DFT results

Task: estimate the r2SCAN-D4//ωB97X-D3(BJ) result for the reaction SeOBr(g) → SeO(g) + Br(g) (remark: not checked against measurements).
Answer: bond dissociation energy at 0 K 1.96 eV

Q: What does ωB97M-V//ωB97X-D3(BJ) give for the dissociation of gaseous SnF2(NH2) into SnF2 and NH2 (remark: not checked against measurements)?
A: The bond dissociation energy at 0 K is 1.03 eV.

Q: What does r2SCAN-D4//ωB97X-D3(BJ) give for the gas-phase dissociation BMe2(OMe) → BMe(OMe) + CH3 (remark: not checked against measurements)?
A: The bond dissociation energy at 0 K is 4.03 eV.

Q: What does ωB97M-V//ωB97X-D3(BJ) give for the reaction GaBrI(g) → GaI(g) + Br(g) (remark: not checked against measurements)?
A: The bond dissociation energy at 0 K is 1.55 eV.

Task: estimate the r2SCAN-D4//ωB97X-D3(BJ) result for the gas-phase dissociation CF3COMe → CF3 + CH3CO (parent molecule: 1,1,1-trifluoroacetone) (remark: not checked against measurements).
Answer: bond dissociation energy at 0 K 3.32 eV

Task: estimate the B2GP-PLYP-D3(BJ)//ωB97X-D3(BJ) result for the gas-phase dissociation BCl2(AsH3) → BCl(AsH3) + Cl (remark: not checked against measurements; a ligand is only loosely held, with no true bond).
Answer: bond dissociation energy at 0 K 3.90 eV

Q: What does B2GP-PLYP-D3(BJ)//ωB97X-D3(BJ) give for the reaction MoOBr4(g) → MoBr4(g) + O(g) (remark: not checked against measurements)?
A: The bond dissociation energy at 0 K is 4.99 eV.

Task: estimate the CCSD(T)//ωB97X-D3(BJ) result for the reaction CHF2O(g) → HCOF(g) + F(g) (parent molecule: difluoromethoxy radical) (remark: not checked against measurements).
Answer: bond dissociation energy at 0 K 1.03 eV

Q: What does PBE0-D3(BJ)//ωB97X-D3(BJ) give for the gas-phase dissociation ZrCl4(PMe3) → ZrCl3(PMe3) + Cl (remark: not checked against measurements)?
A: The bond dissociation energy at 0 K is 4.62 eV.

Task: estimate the PBE0-D3(BJ)//ωB97X-D3(BJ) result for the dissociation of gaseous AsH(OH) into AsH and OH (remark: not checked against measurements).
Answer: bond dissociation energy at 0 K 3.21 eV

Task: estimate the B2GP-PLYP-D3(BJ)//ωB97X-D3(BJ) result for the gas-phase dissociation GaMe2(NSi2H6) → GaMe(NSi2H6) + CH3 (remark: not checked against measurements).
Answer: bond dissociation energy at 0 K 3.20 eV

Q: What does PBE0-D3(BJ)//ωB97X-D3(BJ) give for the gas-phase dissociation Si(nPr)F2 → SiF2 + nPr (remark: not checked against measurements)?
A: The bond dissociation energy at 0 K is 1.76 eV.

Task: estimate the PBE0-D3(BJ)//ωB97X-D3(BJ) result for the Si–F bond in gas-phase SiF (remark: not checked against measurements).
Answer: bond dissociation energy at 0 K 5.94 eV

Q: What does r2SCAN-D4//ωB97X-D3(BJ) give for the dissociation of gaseous Ru(CO)4(N2) into Ru(CO)3(N2) and CO (remark: not checked against measurements)?
A: The bond dissociation energy at 0 K is 1.32 eV.

Q: What does B2GP-PLYP-D3(BJ)//ωB97X-D3(BJ) give for the gas-phase dissociation TiMeF3 → TiF3 + CH3 (remark: not checked against measurements)?
A: The bond dissociation energy at 0 K is 2.43 eV.

Task: estimate the B2GP-PLYP-D3(BJ)//ωB97X-D3(BJ) result for the Hf + NCO dissociation channel of the isolated Hf(NCO) molecule (remark: not checked against measurements; an atom's spin-orbit lowering may be too small).
Answer: bond dissociation energy at 0 K 5.42 eV